| compound | system | method | remark | quadrupole coupling C_Q of ¹⁷O [MHz] |
|---|---|---|---|---|
| a-InGaZnO4 at a low density of 5.53 g/cm³ | O atom (bonded to 2 In and 1 Zn; 3.05 Å from the defect) at an O vacancy holding two H (charge +2; as one H on metal and a hydroxyl; the missing O was bonded to 3 In and 1 Ga; nearest metals Ga at 1.9 Å, In at 2.3 Å, In at 2.4 Å, In at 2.6 Å and In at 3.5 Å) | HSE06 on r²SCAN geometries | such values missed their lab check; a learned potential made the glass; includes a lasting rearrangement of the glass | 4.04 |